Calculated properties

Q: What does TASK give for extra H atom at an interstitial site near the amorphous HfO<sub>2</sub>/amorphous SiO<sub>2</sub> interface (4.0 Å inside a-SiO<sub>2</sub> from interface 2, coordinated by 1 O (q = +1) or 1 Si (q = -1)) (remark: one site in one model; includes a wider rearrangement of the stack; its depth differs with its charge; the same calculation in HSE06 missed its lab check)?
A: The ε(+1/-1) − E<sub>VBM</sub>, a-HfO<sub>2</sub> is 3.10 eV.

Task: estimate the HISS result for near-interface oxygen vacancy in a-HfO<sub>2</sub>/a-Al<sub>2</sub>O<sub>3</sub> (at a depth of 3.1 Å in amorphous Al<sub>2</sub>O<sub>3</sub> from interface 2, 3-fold coordinated by Al) (remark: one site in one model; a metastable level in HSE06; the defect moves or rebonds away from this site; not converged with the cell's size; a lower structure may be missing; the same calculation in HSE06 missed its lab check).
Answer: ε(+2/+1) − E<sub>VBM</sub>, a-HfO<sub>2</sub> 5.01 eV